Computed values

Y3Ni6Zn5 (space group Immm) by r2SCANh -> calculated band gap 0.00 eV
WIr2 (space group Cmcm), (001) surface, slab: large by RPBE -> adsorption energy of CO by RPBE -1.891 eV
MgAlON (space group R3m) by r2SCAN+rVV10 -> magnetic moment 0.00 μB/atom
Ac2SnTe (space group I41/amd) by r2SCAN+rVV10 -> density 7.48 g/cm³, energy above competing phases -16 meV/atom, cohesive energy 4.82 eV/atom, states at Fermi level 0.14 per eV per atom
Sr7MgSn8F48 (space group Fm-3m) by r2SCAN0 -> calculated band gap 9.39 eV
Rb2MgSnTe4(110) surface (space group I-42m) by r²SCAN (remark: may be polar) -> surface energy 0.59 J/m2
Ba5Pd3(130) surface (space group C2/m) by r²SCAN -> work function 2.23 eV
Ca23CuF48 (space group Cmmm) by HSE -> density 3.23 g/cm³, energy above competing phases 15 meV/atom
Nd6InSi2 (space group Immm) by r²SCAN -> formation energy -0.57 eV/atom
LiGaPo2 (space group I-42d) by r2SCAN+rVV10 -> formation energy -0.48 eV/atom
Zn3CoFe8O16 (space group P-4m2) by HSE -> largest atomic moment 4.05 μB, magnetisation 0.00 T, lead of parallel spins over the best other order -22 meV per magnetic atom
FeCo4Ni4 (space group I4/mmm) by r²SCAN -> bulk modulus 216 GPa
Ni5GeSi (space group P4/mmm) by r²SCAN -> volume 11.5 Å³/atom
Na2ZnSi2O6 (space group Fdd2) by HSE -> calculated least direct gap 5.92 eV
NiZr(BO3)2 (space group R-3) by r2SCAN+U -> lowest optical vibration at Γ 171 cm⁻¹
leiteite (ZnAs2O4) by r2SCAN+rVV10 -> density 4.70 g/cm³, energy above competing phases -16 meV/atom, cohesive energy 4.18 eV/atom [measured: density 4.62 g/cm³ (leiteite, single crystal)]